Within r2SCAN on r2SCAN+rVV10 geometries, reacted SF4 (split into F3S (on O) and F (on Hf)) on HfO2(-111) (monoclinic, hydroxylated, 2.3 terminal OH nm⁻² + 2.3 bridging OH nm⁻²) (at a coverage of 0.76/nm²) (remark: other products may be lower) is found to have a vacuum level with the adsorbate relative to that of the adsorbate-free surface of 0.52 eV.

Within r2SCAN on r2SCAN+rVV10 geometries, intact adsorbed MoF6 on bare anatase TiO2(101) (coverage 0.86 per nm²) (remark: at best metastable, as a reacted form is lower) is found to have a vacuum level with the adsorbate relative to that of the adsorbate-free surface of 0.70 eV.

The adsorbed product of the step O-H* + O-WF5* → (O)2WF4* + HF (earlier: WF6 binds at O-H and loses F as HF) on α-cristobalite SiO2(101) with 4.9 single silanols per nm² (coverage 0.61 per nm²) was studied in r2SCAN on r2SCAN+rVV10 geometries (remark: the product may have lower forms), where its vacuum level with the adsorbate relative to that of the adsorbate-free surface equals 0.32 eV.